Calculated properties

Q: What does ωB97M-V/SMD//B3LYP-D4 give for the second transition state in the aqueous cleavage of the Si-O bond of Si(OH)3-OAs(OH)2 (a cluster model of arsenic-doped oxide) by HF2⁻ with NH4⁺ (3 further explicit waters, etchant at 1 mol/L, its parts already together, associative path; at this point: H transfer)?
A: The WBI of the Si–O bond to the leaving group is 0.48, the q_IAO(central Si) is 1.90 e and the IAO partial charge of the leaving oxygen atom is -0.86 e.

Q: What does RPBE on rescaled rev-vdW-DF2 geometries give for subsurface interstitial F under the Ni/Si-terminated NiSi(010) surface (axes b < a < c, the most weakly bound atom of an adsorbed layer of 5.2 F atoms/nm² (3 per cell), with the others left on the surface, most stable site up to 2.15 Å deep) (remark: the same calculation in rev-vdW-DF2 missed its lab check on pure metals; a host atom moved far off its site; metastable, as a structure with a displaced host atom lies lower)?
A: The energy relative to the adsorbed state F* is 3.92 eV.

Task: estimate the harmonic transition-state theory on optB88-vdW//rev-vdW-DF2 result for CH₃CH₂I* → C₂H₅* + I* on Rh(111) already carrying 3.0 × 10¹⁴ CH₂CHCH₂/cm² (1.01 nm² of surface per periodic cell) (remark: the same calculation in rev-vdW-DF2 missed its lab check on clean surfaces' barriers).
Answer: log10 of the forward rate constant in s⁻¹ at 200 °C 7.4, log10 of the forward rate constant in s⁻¹ at 300 °C 8.2, log10 of the forward rate constant in s⁻¹ at 400 °C 8.8 and log₁₀(k_−1/s⁻¹), reverse step, per site with θ = 1 for each reacting adsorbate, T = 300 °C -3.3

Q: What does PBE0-D3(BJ)/SMD//B3LYP-D4 give for the aqueous cleavage of the Si-O bond of Si(SiH3)3-OH (a cluster model of silicon) by F⁻ (3 additional explicit H₂O, etchant at 1 mol L⁻¹, associative reaction path) (remark: this method missed its lab check; in ωB97M-V/SMD it lies below a neighboring minimum, so is no barrier from that side)?
A: The Gibbs free energy ΔG at 25 °C of the second transition state, involving cleavage of the Si–O bond and 2 hydrogen transfers, referenced to infinitely separated reactants is 83.2 kJ/mol.

Q: What does LDA on r2SCAN+rVV10 geometries give for t-BaTiO₃(001) (space group P4mm) between VN(001) electrodes in short circuit (thickness 16 cation planes, terminations TiO₂ (bottom) and BaO (top), VN (rock salt) strained to fit the film, ideal abrupt interfaces, single domain) (remark: not checked against measurements)?
A: The net energy change on reversing the polarization from down to up is 0.21 J m⁻².

Task: estimate the r2SCAN on HSE06 geometries result for a defect pair of substitutional Bi and substitutional Au in Si (charge +1, spin 3/2, about C3v symmetry, nucleus: Si with 4 Si at 2.34 to 2.36 Å, 3.91 Å from the atom with the most spin, mean of 6 alike) (remark: the ground state is unsure).
Answer: atomic spin population (Voronoi partitioning) 0.037 electrons

Task: estimate the HISS result for the N_O point defect near the interface of SiO₂ on Si₃N₄ (a-SiO₂ side, 0.3 Å from interface 2, site with 2 Si nearest neighbors) (remark: one site in one model; shallow levels aren't counted).
Answer: stable charge state at the a-Si₃N₄ VBM 0.00 e and stable charge state at the CBM of amorphous Si₃N₄ -1 e

Q: What does r2SCAN+rVV10 give for a neutral Se atom on P's site in clean mixed-dimer InP(001)-(2×4) surface (cell cross-section 2.77 nm² parallel to the surface) (remark: the reference's carrier lies at the surface, so it depends on that one's depth)?
A: The mean bond distance from Se in the top atomic layer to neighbouring host atoms is 2.72 angstrom, the bond length averaged over all bonds from a third-atomic-layer Se atom to the host lattice is 2.73 angstrom, the d̄_Se-host, fifth atomic layer is 2.71 angstrom and the mean length of the Se atom's bonds to the host (in the seventh atomic layer) is 2.74 Å.

Task: estimate the HSE06 result for V_O–H complex with a single H in low-density a-InGaZnO₄ (density 4.75 g/cm³) (averaged over 5 sites with neighbourhood 2 In + 1 Ga) (remark: a learned potential made the glass; not checked against measurements).
Answer: lowest elementary-step migration energy of metal-bound H to another metal, charge +1 1.69 eV

Q: What does harmonic transition-state theory on RPBE//rev-vdW-DF2 give for CH₃CH(CH₃)OH* → CH₃C(CH₃)OH* + H* on Mo(110) already carrying 1.8 × 10¹⁴ CH₂CHCHCH₂/cm² (1.12 nm² of surface per periodic cell) (remark: the layer has a lower arrangement that the search missed; may be too fast, as any rise to the separated fragments isn't counted; the reactant is unbound in this method, so this means little)?
A: The log10 of the forward rate constant in s⁻¹ at 200 °C is 2.0, the log10 of the forward rate constant in s⁻¹ at 300 °C is 3.9 and the log10 of the forward rate constant in s⁻¹ at 400 °C is 5.2.

Task: estimate the r2SCAN on r2SCAN+rVV10 geometries result for a C atom (in C3H9Si; bonded to 3 H and Si; C-Si 1.88 Å) of reacted SiMe3Cl (split into C3H9Si (on O) and Cl (on Y)) on hydroxyl-terminated bixbyite Y₂O₃(111) with 3.1 bridging OH groups per square nanometer (surface coverage 0.52 nm⁻²) (remark: other products may be lower).
Answer: ground-state QTAIM charge of C -0.69 e, Bader charge of C with the core hole (hole charge included) -1.38 e and core-hole-induced increase in the adsorbate's Bader electron count (overestimates CT) 0.09

Q: What does transition-state theory on HSE06-D3(BJ)//r2SCAN+rVV10 give for the reaction O-H* + SiMe2Cl2 → O-SiMe2Cl* + HCl (first ligand exchange) on low-cristobalite SiO₂(101) carrying 4.9 single (Q³) SiOH groups per 100 Å² (calculated in a cell of 1.63 square nanometers) (remark: r2SCAN+rVV10 missed its lab check on barriers)?
A: The log10(r/s⁻¹) per free site from the gas at 1 Torr and 100 °C is -5.1, the log10(r/s⁻¹) per free site from the gas at 1 Torr and 200 °C is -4.0, the log10(r/s⁻¹) per free site from the gas at 1 Torr and 300 °C is -3.2, the log10(r/s⁻¹) per free site from the gas at 1 Torr and 400 °C is -2.7, the common logarithm of the rate coefficient in s⁻¹ for reaction from the adsorbed state at T = 100 °C is -0.7 and the common logarithm of the rate coefficient in s⁻¹ for reaction from the adsorbed state at T = 200 °C is 2.0.

Task: estimate the HSE06 result for an Os-for-Al substitution in α-Al₂O₃ (space group R-3c) (charge -2, spin 1/2, about C1 symmetry, nucleus: Al with 6 O at 1.79 to 2.15 Å, 2.59 Å from the atom with the most spin) (remark: this charge is never the stable one; the isotropic part lacks core polarization).
Answer: principal ²⁷Al hyperfine coupling of smallest magnitude 24.0 MHz, intermediate-magnitude principal value of the ²⁷Al hyperfine tensor 24.2 MHz and aluminum-27 A-tensor principal value with the largest magnitude 32.0 MHz

Task: estimate the optB88-vdW//rev-vdW-DF2 result for HCOOH adsorbed on Ru(0001) precovered with 5.9 CH3 per nm² (1.02 nm² cell) (remark: the same calculation in rev-vdW-DF2 missed its lab check on clean surfaces).
Answer: adsorption energy (negative values indicate binding) -0.88 eV and weakening of adsorption relative to the clean surface (positive if weaker) -0.01 eV

Task: estimate the transition-state theory on HSE06-D3(BJ)//r2SCAN+rVV10 result for the ligand transfer O* + Hhfac → O-H* + hfac*, which hands hfac to a top Ti atom (originally bonded to 5 O) on (110) face of rutile TiO₂ without adsorbates (simulation cell with a 1.15 nm² cross-section parallel to the surface) (remark: not checked against measurements; sensitive to the slab's thickness).
Answer: log10 of the unimolecular rate constant in s⁻¹ at 150 °C, adsorbed state to transition state 10.2, log10 of the unimolecular rate constant in s⁻¹ at 250 °C, adsorbed state to transition state 10.7 and log10 of the unimolecular rate constant in s⁻¹ at 350 °C, adsorbed state to transition state 11.1

Q: What does B3LYP-D4/C-PCM give for the third transition state of the wet etch of Si by aqueous NH₂O⁻, for cleavage of the Si-Si bond of the cluster SiHF₂-SiH₃ (3 further explicit waters, etchant at 1 mol/L, associative path; at this point: H transfer)?
A: The Si–Si(leaving group) distance is 2.418 angstrom and the imaginary frequency magnitude is 880 cm-1.

Task: estimate the RPBE result for a 4-atom Mn cluster on bare ZrN(100) (unreacted with the surface) (remark: the same calculation in r2SCAN+rVV10 missed its lab check; the program warned about an electronic state).
Answer: energy of the heaped or upright form relative to the flat-lying form 0.02 eV

Task: estimate the rev-vdW-DF2 result for the transition state of nitrogen in-diffusion at the scandium-terminated ScSi(010) surface (axes c < a < b, the most weakly bound atom of an adsorbed layer of 10.3 N atoms/nm² (6 per cell), with the others left on the surface, between its most stable site on the surface and that up to 2.15 Å deep).
Answer: largest shift in a host atom's position caused by all nitrogen atoms in the cell 1.74 angstrom and lattice distortion energy of the host per cell, induced by all N atoms together 4.47 eV

Task: estimate the r2SCAN+rVV10 result for P on Se's site in free-standing monolayer WSe2 (2H) under 2% biaxial tension (remark: a lower bound, as the guest's own compounds aren't counted; not checked against measurements).
Answer: formation energy in the neutral charge state in the W-rich limit, with P referenced to black P 0.64 eV and formation energy in the neutral charge state in the Se-rich limit, with P referenced to black P 1.44 eV

Q: What does transition-state theory on PBEsol with r2SCAN+rVV10's prefactor give for an isolated Si adatom on Nb(100) (remark: the same calculation in r2SCAN+rVV10 missed its lab check on barriers)?
A: The k_hop per path along the easiest direction (T = 25 °C) is 5.7e-19 s⁻¹, the k_hop per path along the easiest direction (T = 100 °C) is 1e-12 s⁻¹, the k_hop per path along the easiest direction (T = 250 °C) is 1.4e-05 s⁻¹ and the k_hop per path along the easiest direction (T = 400 °C) is 0.13 s⁻¹.

Task: estimate the binary-encounter-Bethe (BEB) theory on G0W0 levels//ωB97X-D3(BJ) result for gaseous Cu(OAc) (name: (acetato)copper) (remark: not checked against measurements).
Answer: total electron-impact ionization cross section at 70 eV 11.6 Å², total electron-impact ionization cross section at 100 eV 12.0 Å², total electron-impact ionization cross section at 200 eV 10.8 Å², total electron-impact ionization cross section at 500 eV 7.20 Å² and total electron-impact ionization cross section at 1000 eV 4.64 Å²

Q: What does r2SCAN ΔSCF give for a Zn atom (neighbours O at 1.94, 1.94, 1.96 and 2.17 Å; nearest metal In at 2.97 Å; 2.18 Å from the defect) at an O vacancy (charge +2; the missing O was bonded to 2 In and 2 Zn; nearest metals Zn at 2.2 Å, In at 2.3 Å, In at 2.5 Å, Zn at 2.5 Å and In at 3.4 Å) in amorphous phase of In-Ga-Zn-O with 10:1:1 cation stoichiometry (remark: not checked against measurements; a learned potential made the glass; without the cell's charged background, about 0.2 eV higher per unit of positive charge)?
A: The Zn 2p binding energy relative to the average for zinc in the defect-free film is 0.36 eV.

Q: What does r²SCAN give for GaSb (F-43m) with Ca replacing 3.12% of the Ga atoms (5.5×10²⁰ cm⁻³) (periodic array of neutral dopants, at the undoped r2SCAN+rVV10 lattice, second-lowest competing form, site symmetry 3m) (remark: not checked against measurements)?
A: The total-energy difference from the preferred dopant configuration with site point group 3m is 0.24 eV, the average Ca nearest-neighbor distance is 2.983 angstrom, the shortest Ca nearest-neighbor distance is 2.968 angstrom, the maximum Ca–ligand bond length is 2.988 angstrom and the distance of Ca from the ideal lattice position is 0.74 angstrom.

Task: estimate the r²SCAN result for a Ga atom (bonded to 4 O at 1.83 to 1.88 Å) (the 4th highest in coupling of 5 such) in amorphous phase of In-Ga-Zn-O with 2:3:1 cation stoichiometry (quenched structure 3, no defects) (remark: such values missed their lab check; a learned potential made the glass).
Answer: ⁷¹Ga C_Q 12.0 MHz and quadrupolar asymmetry 0.75

Q: What does r2SCAN+rVV10 give for the reaction Si-H + H2 → Si-H + H2 of one molecule with one Si-H bond in amorphous SiCN:H dielectric whose H atomic fraction is 21% (represented by Si₄₆N₃₂C₂₆H₂₈) (cleavage of one 1.49 Å bond chosen for a low-lying transition state, between an attacked Si bonded to 1 H, 1 N and 2 C and a leaving H bonded to 1 Si) (remark: this method missed its lab check on reaction energies; the glass is a bond-switching model; this glass's gap and easiest reactions may be those of defects; an exchange, so it measures only a rearrangement of the glass)?
A: The reaction energy E_rxn (w.r.t. the isolated molecule and bare glass, by-product outgassed, negative if downhill) is 0.00 eV.

Task: estimate the PBEsol on r2SCAN geometries result for Pd impurity in trigonal Al₃Ni₂ (space group P-3m1) (Δμi ≤ 0 and vacancy E_f ≥ 0 as the only bounds on the rich limits, no limits from other compounds) (remark: the same calculation in r2SCAN missed its lab check; this route is in doubt).
Answer: activation energy for Ni-vacancy-mediated diffusion at equilibrium under Ni-rich conditions, referenced to the most stable site 4.52 eV, equilibrium activation energy Q for diffusion via Al vacancies in the Ni-rich limit, measured from its lowest-energy site 3.01 eV, equilibrium activation energy Q for diffusion via Ni vacancies in the Al-rich limit, measured from its lowest-energy site 2.97 eV and activation energy for Al-vacancy-mediated diffusion at equilibrium under Al-rich conditions, referenced to the most stable site 6.63 eV

Q: What does RPBE at r2SCAN's lattice give for Al on Si's site next to Al on Si's site in HfSiO4 (space group I41/amd) (charge 0, C1 symmetry)?
A: The interatomic distance d_Al–O from the defect Al, averaged over 3 adjacent O atoms is 1.705 angstrom and the bond length r(O–O) in the defect center is 1.495 angstrom.

Task: estimate the BEEF-vdW on rev-vdW-DF2 geometries result for an ordered monolayer of the sulfonic acid C18H38O3S (R-SO3H → RSO3* + H*, R = octadecyl, H* on a surface anion) on pristine MgO(100) (remark: not checked against measurements; a small difference, which magnifies errors).
Answer: ΔE per added molecule (3.25 → 3.79 molecules/nm², ΔE < 0 favorable) 0.0 eV and ΔE per added molecule (3.79 → 4.55 molecules/nm², ΔE < 0 favorable) -3.8 eV

Task: estimate the HSE06 result for a defect pair of a N vacancy and a Cd-for-Ga substitution in GaN (charge +1, spin 1/2, about Cs symmetry, nucleus: Cd with 3 N at 2.17 to 2.18 Å, part of the defect and with the most spin) (remark: this charge is never the stable one; the isotropic part lacks core polarization).
Answer: isotropic part of the hyperfine interaction with cadmium-111 -401 MHz and anisotropic ¹¹¹Cd hyperfine coupling constant b (A∥ = a + 2b) -55.7 MHz

Task: estimate the HSE06 on r2SCAN+rVV10 geometries result for a bilayer of GaSe-type Ga2SSe (Se-Ga-Ga-S from the bottom) on HfS2 in AbC BccB stacking (stacking order: bottom → top, anions: uppercase, in-plane lattices: strained to match) (remark: not checked against measurements).
Answer: computed band-gap energy 1.49 eV

Q: What does PBEsol on HSE06 geometries give for a defect pair of substitutional N and substitutional C in Ge (at the measured lattice, charge -2, spin 1/2, about C1 symmetry, nucleus: Ge with 4 Ge at 2.45 to 2.54 Å, 5.61 Å from the atom with the most spin) (remark: probably depends on the cell's size)?
A: The atomic spin population (Voronoi partitioning) is 0.053 electrons.

Task: estimate the harmonic transition-state theory on rev-vdW-DF2 result for the reaction SiClOCH3* → CH3O* + SiCl* on Si-terminated HfSi(210) (axes b < c < a) (remark: this method missed its lab check on barriers).
Answer: log10 of the forward rate constant in s⁻¹ at 200 °C 7.3, log10 of the forward rate constant in s⁻¹ at 300 °C 8.3, log10 of the forward rate constant in s⁻¹ at 400 °C 9.1 and log₁₀(k_−1/s⁻¹), reverse step, per site with θ = 1 for each reacting adsorbate, T = 300 °C 7.4